First-principles data

WSiC2 (P63mc), neutral W-on-Si antisite, 32-atom cell
functional: LAK
density of states within about 0.4 eV of the Fermi energy: 0.359 states/eV per atom

TlMo3Te3 (P63/m), Te_Tl (q = 0) defect, supercell of 28 atoms
functional: DFT-PBEsol
remark: doubtful: the moment doesn't fit the electron count, so bands are partly filled on this k-mesh
total magnetic moment per cell: 1.596 μ_B
maximum local spin moment: 0.343 μ_B

GeBi2Te4 (R3m), V_Ge (q = 0) defect, supercell of 28 atoms
functional: r2SCAN+rVV10
average displacement of first-nearest-neighbor atoms away from the defect site: -0.011 Å
maximum host-atom displacement Δr_max: 0.272 Å

GaAlSb2 (Cm), (010) surface, 4.4 Å film
functional: DFT (LDA)
E_vac − E_CBM: 3.85 eV

VAlC2 (P63mc), Pb_Al defect, substitution level 1/8
functional: DFT-PBEsol
unit-cell edge length a: 3.316 Å
unit-cell parameter c: 9.921 Å
mean distance between the dopant and its 4 nearest neighbours: 2.208 Å
relative variation of the volume per atom: 2.668 %

ordered In0.5Ga0.5S (R3m), 2D sheet, 1-layer
functional: PBE+D3(BJ)
heat of formation: -0.57 eV/atom

W3S4Se2 (Cm), 2D sheet, 1-layer
functional: PBE+D3(BJ)
mean nearest-neighbor separation: 2.436 Å
thickness between the outermost atoms: 3.308 Å
unit-cell edge length a: 5.538 Å

ordered Ge1.5Si1.5N4 (R-3m), Li_i (q = 0) defect, vs. pure elements, 28 atoms/cell
functional: PET-OMat-S (machine-learned potential)
formation energy E_f: 1.74 eV